Simulation summary

[HSE06 on r2SCAN+rVV10 geometries] a free-standing (001) film of 6 cation layers cut from tetragonal (P42/nmc) HfO2, indexed on a 3.6 × 3.6 × 5.2 Å cell, at +3% biaxial strain, bare, held to its symmetry (remark: not checked against measurements): relative energy of the identically strained bulk counterpart (unstrained monoclinic P21/c bulk taken as zero) = 265.7 meV per cation